Si(100)-(2×1) surface made up of H–Si–Si–NH2 dimers with all NH2 groups on one side of the row, band of the C-C stretch of CH3 bonded to C (mixed with the rock of CH3 bonded to C; the higher in wavenumber of 2 such; one mode per cell) at the reacting site after the step N-H* + Hf(NEtMe)4 → N-Hf(NEtMe)3* + HNEtMe, simulation cell of 1.2 nm² / rev-vdW-DF2 (remark: not checked against measurements; the product may have lower forms) / out-of-plane IR intensity per cell: 1.4 km/mol
InP(110) (clean surface), O atom (bonded to C, and to In of the surface) of intact adsorbed HCOOH, adsorbed at a surface density of 0.68 × 10¹⁴ per cm² / r²SCAN on r²SCAN+rVV10 geometries (remark: less sure, as electrons probably drifted into a level that the hole pulls down) / final-state partial charge on O from Bader analysis, including the charge of the core hole: -0.73 e / Bader electrons gained by the adsorbate upon core-hole creation (overestimates the charge transfer): 0.32
MoC (P-6m2), Ag on C's site, rich limits set by the pure elements or spontaneous vacancies, ignoring other compounds / PBEsol on r²SCAN geometries (remark: not checked against measurements) / defect formation energy of dissolved Ag, Mo-rich chemical potentials, bulk Ag reference: 8.33 eV / defect formation energy of dissolved Ag, C-rich chemical potentials, bulk Ag reference: 8.78 eV
Si–O bond scission in Si(OH)3-OSi(OH)3, a molecular model of SiO2, via acidic hydrolysis with H3O⁺ in water, microsolvated by 6 extra waters, 1 mol/L etchant, associative route / ωB97M-V/C-PCM//B3LYP-D4 (remark: this method missed its lab check; the change with temperature is unreliable; a lower path may exist; probably too high, as the hydronium must stay beside the bond) / log10 of the per-bond transition state theory rate in s⁻¹ at 80 °C in 1 M etchant: -0.7 / log10 of the per-bond transition state theory rate in s⁻¹ at 160 °C in 1 M etchant: -0.2
Si-H bond cleavage in Si(SiH3)3-H (Si cluster model) by aqueous HF, explicit solvation by 2 further H2O, 1 mol dm⁻³ etchant, direct mechanism involving no adduct, as an alternative to the lowest route found / ωB97M-V/C-PCM//B3LYP-D4 (remark: this method missed its lab check) / free energy of activation ΔG_act (25 °C, max. rise from reactants or any prior minimum): 168.0 kJ/mol
2H-aluminum nitride, Zr-on-Al substitution (Zr_Al), charge 0, spin 1/2, about Cs symmetry, nucleus: Zr with 5 N at 2.06 to 2.74 Å, part of the defect and with the most spin / PBEsol on HSE06 geometries (remark: hardly checked against measurements for such a metal; the orbital term is left out, and may be large; the isotropic part lacks core polarization) / axial hyperfine parameter b of ⁹¹Zr (defined by A∥ = a + 2b): 17.5 MHz
the transition state for diffusion of C into the Al-terminated NiAl(100) surface, 1.5 C atoms/nm², between its most stable site up to 2.15 Å deep and that 2.15 to 4.3 Å deep / rev-vdW-DF2 / z(C) − z(top atoms of clean surface): -2.66 angstrom / distance between C and the closest Al atom: 1.91 angstrom / distance between C and the closest Ni atom: 1.94 angstrom / Bader charge on C: -1.82 e
(0001)-oriented β-Si3N4 with surface concentrations of 6.0 × 10¹⁴ NH2/cm² and 6.0 × 10¹⁴ NH/cm², Sb atom (in Cl2Sb; bonded to 2 Cl, and to N of the surface) of the adsorbed product of the step N-H* + SbCl3 → N-SbCl2* + HCl, adsorbed at a surface density of 0.67 × 10¹⁴ per cm² / r²SCAN on r²SCAN+rVV10 geometries (remark: the product may have lower forms) / Bader charge on Sb in the ground state: 1.59 e
Ti occupying the Si site at the Σ9 (221)[1-10] symmetric tilt grain boundary of fluorite-type CoSi2, Si substitutional site, 2.8 Å off the boundary plane, 1 solute/1.27 nm² / r²SCAN (remark: not checked against measurements) / impurity segregation energy with respect to a substitutional lattice site in bulk CoSi2 (negative if bound): -0.13 eV
amorphous oxide with a metal composition of In:Ga:Zn = 1:3:2, Zn atom (bonded to 4 O; 2.32 Å from the defect) at interstitial H (charge -1; as H on metal; nearest metals Ga at 1.6 Å, Zn at 2.3 Å, Zn at 2.4 Å, Ga at 2.7 Å and Zn at 3.1 Å) / HSE06 on r²SCAN geometries (remark: such values missed their lab check; a learned potential made the glass; usually not the lowest form at this charge) / ⁶⁷Zn quadrupole coupling constant (C_Q): 32.6 MHz
amorphous In-Zn oxide (In:Zn = 1:2), Zn atom (bonded to 4 O; to 5 O without the defect; 2.43 Å from the defect) at an O vacancy with one H 2.4 Å away (charge -1; as H on metal; the missing O was bonded to 2 In and 2 Zn; the metals nearest to the vacant site are In at 1.8 Å, Zn at 2.2 Å, In at 2.4 Å, Zn at 2.4 Å and Zn at 3.5 Å) / LAK on r²SCAN geometries (remark: such values missed their lab check; a learned potential made the glass; it may ionize in a larger cell; metals trap two of the electrons, and in HSE06 such forms are almost never as stable as charge +1) / ⁶⁷Zn quadrupole coupling constant (C_Q): -26.3 MHz
reaction MoHCp(CO)3* + H* → MoH(CO)3* + CpH* on Mo(110) precovered with 11.4 H per nm², A = 1.75 nm² / r²SCAN+rVV10//rev-vdW-DF2 (remark: the same calculation in rev-vdW-DF2 missed its lab check on clean surfaces' barriers; the barrier may be far too high, as the path may not begin at the reactant's lowest pose; the path's real top is probably higher; only an estimate, as no saddle converged; the clean surface's cell may differ in width; the clean surface's value is doubtful) / ΔEa,app (covered − clean), with gas-phase reference states: 1.94 eV
amorphous In-Zn oxide (In:Zn = 1:5), O atom (bonded to 2 In and 1 Zn at 1.94 to 2.25 Å), defect-free, quenched sample 6 / r²SCAN with semicore states (remark: such values missed their lab check; a learned potential made the glass) / C_Q(¹⁷O): -2.54 MHz
MoH2Cp2 adsorbed on Si-terminated tetragonal MoSi2(112) precovered with 19.4 Mo per nm², A = 1.65 nm² / rev-vdW-DF2 (remark: this method missed its lab check on clean surfaces; an adsorbate's ring lies on the surface, and has nearly left its metal; an adsorbed state may be short-lived) / adsorption energy E_ads (negative = bound): -4.43 eV
O_i point defect near the interface of a-HfO2 on a-In3GaZn2O8, site in a-In3GaZn2O8 at 5.4 Å from interface no. 2, bound to 2 O in the +2 state and to 2 In plus 1 Zn in the -2 state, Fermi energy at the a-In3GaZn2O8 valence band edge, vs. O2 molecules / HSE06 (remark: one site in one model; its depth differs with its charge; not checked against measurements) / formation energy, charge state +2: -0.43 eV / formation energy, charge state +1: 0.54 eV
non-crystalline Ga-Zn oxide of metal composition Ga:Zn = 1:5, Zn atom (neighbours O at 1.92, 2.00 and 2.09 Å; H at 1.67 Å; nearest metal Zn at 2.87 Å; 1.67 Å from the defect) at an O vacancy holding two H (charge +2; as one H on metal and a hydroxyl; the missing O was bonded to 4 Zn; nearest metals Zn at 1.9 Å, Zn at 1.9 Å, Zn at 2.3 Å, Zn at 2.9 Å and Zn at 3.1 Å) / LAK on r²SCAN geometries (remark: such values missed their lab check; a learned potential made the glass) / ⁶⁷Zn quadrupole coupling constant (C_Q): 19.4 MHz / EFG tensor asymmetry: 0.24